Simulation summary

1. adsorbed Zr monomer on ML 1T-ZrS2: r2SCAN+rVV10 (remark: this method missed its lab check on barriers; may depend on the cell and k-mesh; assumes that the spin changes freely along the path) Ed (hopping, easiest direction) 1.036 eV
2. Si52N56H16 model of Si-rich a-SiN:H with 13% hydrogen content, one Ar atom, at one cell's bottleneck, in a ring of 6 Si and 5 N atoms, centred 0.92 Å from the nearest atom of the undisturbed glass, closest contact Ar to N 2.52 Å: r2SCAN+rVV10 (remark: not checked against measurements; the glass is a bond-switching model; bonds of the glass change) gas permeation barrier, taken as the maximum insertion energy along the easiest path through the glass with respect to the free gas 5.78 eV, diffusion energy barrier ΔE_diff (top of the easiest pathway through the glass, with the lowest-energy site as zero) 5.65 eV, ZPVE contribution to the permeation energy barrier 0.04 eV
3. O dangling bond (backed by one Si) with added F near the interface of SiO2 on the polar faces of 4H-SiC, 3.3 Å into the amorphous SiO2 from interface 1, the Si face, (0001), of 4H-SiC against SiO2: HSE (remark: one site in one model; shallow levels aren't counted; a lower structure may be missing; the passivant doesn't stay bonded at the defect; the defect moves or rebonds away from this site; a charge that is stable in HSE06 wasn't tried in r2SCAN; its depth differs with its charge) stable charge state q at EF = EV (4H-SiC) 1 e, lowest-formation-energy charge state at the 4H-SiC conduction band minimum -2 e
4. Cu in Fm-3m, ordered alloy with Au on 1 of 16 Cu sites, neutral Cu15Au cell of symmetry Im-3m: GGA-PBEsol average lattice constant a (per host unit cell) 3.605 Å